{"compound": "BaTi2O5", "space_group": "Pnma", "system": "interstitial Ba, in the growth that favours it most", "method": "r2SCAN with HSE06 band edges", "remark": "further charges may be stable", "midgap formation energy [eV]": 3.14}
{"compound": "BaNiO2", "space_group": "Cmcm", "system": "Ba on Ni's site, in the growth that favours it most", "method": "r2SCAN with HSE06 band edges", "remark": "further charges may be stable", "midgap formation energy [eV]": 2.93}
{"compound": "HfSnSi2O7", "space_group": "C2", "system": "N on O's site, site 2b at 0 0.63 0.5, in the growth that favours it most", "method": "r2SCAN with HSE06 band edges", "remark": "further charges may be stable", "midgap formation energy [eV]": 1.42}
{"compound": "CaO6V2", "space_group": "C2/m, No. 12", "system": "chlorine substituting for oxygen (Cl_{O}), 4i site, fractional coordinates 0.09, 0, 0.73, growth regime where this defect forms most readily", "method": "r2SCAN with HSE06 band edges", "midgap formation energy [eV]": 0.42}
{"compound": "2H-Se2W", "space_group": "P63/mmc, No. 194", "system": "interstitial boron (B_{i}), at the defect's most favorable μ limit", "method": "r2SCAN+rVV10 with HSE06 band edges", "remark": "further charges may be stable", "midgap formation energy [eV]": 3.16}
{"compound": "O3SiSr", "space_group": "Pm-3m, No. 221", "system": "europium substituting for strontium (EuSr), at the defect's most favorable μ limit", "method": "r2SCAN with HSE06 band edges", "midgap formation energy [eV]": -0.59}
{"compound": "Ba3O4Sr", "space_group": "Cmmm, No. 65", "system": "barium-on-strontium antisite (BaSr), at the defect's most favorable μ limit", "method": "r2SCAN with HSE06 band edges", "remark": "Its formation energy is below zero at every Fermi level, so either the crystal takes up this defect in bulk, or a competing phase that would limit it isn't listed", "midgap formation energy [eV]": -0.19}
{"compound": "O6Sc2W", "space_group": "P42/mnm, No. 136", "system": "native scandium interstitial (Sc_{i}), at the defect's most favorable μ limit", "method": "r2SCAN with HSE06 band edges", "remark": "further charges may be stable", "midgap formation energy [eV]": 0.29}
{"compound": "delafossite AgAlO2", "space_group": "R-3m, No. 166", "system": "titanium substituting for aluminum (TiAl), reservoirs: phases into which the host would decompose", "method": "r2SCAN with HSE06 band edges", "remark": "further charges may be stable", "midgap formation energy [eV]": 0.89}
{"compound": "fischesserite Ag3AuSe2", "system": "manganese substituting for silver (MnAg), at the defect's most favorable μ limit", "method": "r2SCAN with HSE06 band edges", "remark": "further charges may be stable", "midgap formation energy [eV]": 0.40}
{"compound": "O3ScY", "space_group": "Pnma, No. 62", "system": "manganese substituting for scandium (MnSc), at the defect's most favorable μ limit", "method": "r2SCAN with HSE06 band edges", "remark": "further charges may be stable", "midgap formation energy [eV]": 0.37}
{"compound": "B4O7Pb", "space_group": "Pmn21, No. 31", "system": "nitrogen substituting for oxygen (NO), Wyckoff position 4b at (0.22, 0.87, 0.32), most favourable chemical potential limit for the defect", "method": "r2SCAN with HSE06 band edges", "midgap formation energy [eV]": 0.98}
{"compound": "monoclinic O2Zr", "space_group": "P21/c, No. 14", "system": "cadmium substituting for zirconium (CdZr), at the defect's most favorable μ limit", "method": "r2SCAN with HSE06 band edges", "remark": "further charges may be stable", "midgap formation energy [eV]": 0.68}
{"compound": "Bi7Nb3O18", "space_group": "P1, No. 1", "system": "niobium-on-bismuth antisite (NbBi), 1a site, fractional coordinates 0.62, 0.8, 0.62, growth limit where the defect forms most readily", "method": "r2SCAN with HSE06 band edges", "remark": "further charges may be stable", "midgap formation energy [eV]": 0.14}
{"compound": "CuNbO3", "space_group": "C2/m", "system": "Cu on Nb's site, site 4h at 0 0.2 0.5, in the growth that favours it most", "method": "r2SCAN with HSE06 band edges", "midgap formation energy [eV]": 1.18}
{"compound": "pyrochlore Ge2O7Y2", "space_group": "Fd-3m, No. 227", "system": "native germanium interstitial (Ge_{i}), at the defect's most favorable μ limit", "method": "r2SCAN with HSE06 band edges", "remark": "further charges may be stable", "midgap formation energy [eV]": 3.59}
{"compound": "Al2Ca3O6", "space_group": "I4/mmm, No. 139", "system": "silicon substituting for aluminum (SiAl), at the defect's most favorable μ limit", "method": "r2SCAN with HSE06 band edges", "midgap formation energy [eV]": 0.19}
{"compound": "Cd2H2O6S", "space_group": "C2/c, No. 15", "system": "chlorine substituting for oxygen (ClO), 8f (0.18, 0.13, 0.8), growth conditions giving the lowest defect formation energy", "method": "r2SCAN with HSE06 band edges", "midgap formation energy [eV]": 0.85}
{"compound": "Ba2DyO6Sb", "space_group": "Fm-3m, No. 225", "system": "lanthanum substituting for barium (LaBa), at the defect's most favorable μ limit", "method": "r2SCAN with HSE06 band edges", "remark": "further charges may be stable", "midgap formation energy [eV]": 0.50}
{"compound": "Ba3O12SrW2Zn2", "space_group": "R3m, No. 160", "system": "holmium substituting for strontium (HoSr), at the defect's most favorable μ limit", "method": "r2SCAN with HSE06 band edges", "remark": "further charges may be stable", "midgap formation energy [eV]": 0.66}
{"compound": "N2O3Zr3", "space_group": "Cmcm, No. 63", "system": "oxygen-on-nitrogen antisite (ON), at the defect's most favorable μ limit", "method": "r2SCAN with HSE06 band edges", "remark": "further charges may be stable", "midgap formation energy [eV]": -0.45}
{"compound": "zircon LuO4V", "system": "chlorine substituting for oxygen (Cl_{O}), at the defect's most favorable μ limit", "method": "r2SCAN with HSE06 band edges", "remark": "further charges may be stable", "midgap formation energy [eV]": 1.06}
{"compound": "GaO4V", "space_group": "Cmcm, No. 63", "system": "molybdenum substituting for vanadium (Mo_{V}), at the defect's most favorable μ limit", "method": "r2SCAN with HSE06 band edges", "remark": "further charges may be stable", "midgap formation energy [eV]": 0.13}
{"compound": "CsHoTe3Zn", "space_group": "Cmcm, No. 63", "system": "manganese substituting for zinc (MnZn), at the defect's most favorable μ limit", "method": "r2SCAN+rVV10 with HSE06 band edges", "midgap formation energy [eV]": 0.02}